First-principles data

(1 1 0)-oriented Fe₃Ni₂ surface [#12], 7.5 Å thick film / DFT-PBEsol / mean density of states in a window of roughly ±0.2 eV centred on EF 1.102 states/eV per atom / DOS spin polarization near EF -65.61 % / maximum local spin moment 2.812 μ_B
LiC6 [P6/mmm], (10-10) surface, 3.7 Å film / MS2 / mean density of states in a window of roughly ±0.2 eV centred on EF 0.159 states/eV per atom